Simulation summary

non-crystalline In–Ga–Zn oxide with [In]:[Ga]:[Zn] = 2:1:2, O atom (bonded to 2 In and 2 Zn; 3.09 Å from the defect) at an O vacancy holding two H (charge +2; as one H on metal and a hydroxyl; the missing O was bonded to 2 In and 2 Zn; nearest metals In at 2.2 Å, In at 2.6 Å, Zn at 2.7 Å, Zn at 3.0 Å and In at 3.8 Å); LAK on r2SCAN geometries (remark: such values missed their lab check; a learned potential made the glass; the structure isn't a minimum in HSE06); NQCC C_Q for ¹⁷O 2.16 MHz